DFT results

1. ordered SrZr0.5Ti0.5O3 (space group I4/m), under biaxial strain of -1.5% in the (110) plane: GGA-PBEsol ΔE vs. the undeformed cell 7.427 meV/atom, average in-plane normal stress (+ tensile, − compressive) -6.082 GPa
2. SnCuAg2 (space group Pmn21), under biaxial strain of -0.5% in the (001) plane: PET-MAD-S 1.6 (machine-learned potential) volume 17.2 Å³ per atom
3. Na2PNO6 (space group Pm): SevenNet-0 (machine-learned potential) lowest zone-center optical phonon frequency (negative if imaginary) 25.52 cm⁻¹
4. HgS (space group P63mc), starting from P63mc structure 1: r2SCAN meta-GGA (remark: doubtful) E_f -0.19 eV per atom [experiment: HgS (P3121): formation enthalpy -58.2 kJ/mol (298 K, red form)]
5. ZnHgCdSe3 (space group P3m1): Stillinger-Weber (force field) second-order elastic constant C44 21.21 GPa, Poisson's ratio (Voigt–Reuss–Hill average) 0.306, vL (polycrystal) 3.738 km s⁻¹, S-wave velocity of the polycrystalline material 1.975 km s⁻¹, Debye characteristic temperature from elastic data 221.8 K
6. Ge5Si7 (space group Cm): MACE-MPA-0 (machine-learned potential) volume 21.5 Å³ per atom
7. ordered In0.5Al0.5P0.5As0.5 (space group Pmm2): r2SCAN meta-GGA E_f -0.52 eV per atom
8. PbTaSe2 (space group P-6m2), ε = -3% along [11-20], all other strain components zero: GGA-PBEsol near-Fermi-level density of states (DOS, window half-width ≈ 0.2 eV) 0.405 states/eV per atom, average vF 5.063 10⁵ m/s, stress along the uniaxial loading direction (positive for tension) -4.610 GPa
9. NbHfSe4 (space group P2/m): LDA (VWN) near-Fermi-level density of states (DOS, window half-width ≈ 0.2 eV) 0.430 states/eV per atom
10. Si7C9 (space group Pmm2), under 1 GPa: r2SCAN+rVV10 volume 12.9 Å³ per atom
11. Au3AgS2 (space group C2/m): GGA-PBE E_f 0.10 eV per atom
12. TiSiC2 (space group P3m1), on the lattice of ZrSiC2: GGA-PBEsol lowest zone-center optical phonon frequency (negative if imaginary) 103.4 cm⁻¹
13. ordered In0.5Al0.5Sb (space group P-4m2): GGA-PBEsol volume 31.8 Å³ per atom
14. VNbTiN3 (space group Imm2): GGA-PBE a 3.005 Å, cell length b 4.287 Å, c lattice constant 9.110 Å, calculated density 6.614 g cm⁻³, ⟨dNN⟩ 2.101 Å, shortest Nb–neighbor distance in the first coordination shell 2.144 Å
15. FeMgO3 (space group R-3), under biaxial strain of +3% in the (0001) plane: GGA-PBE volume 10.1 Å³ per atom
16. CdGe2I6 (space group P-3m1), ε_biax = +3% in the (0001) plane, all other strains zero: rev-vdW-DF2 ΔE vs. the undeformed cell 9.569 meV/atom, average in-plane normal stress (+ tensile, − compressive) 1.356 GPa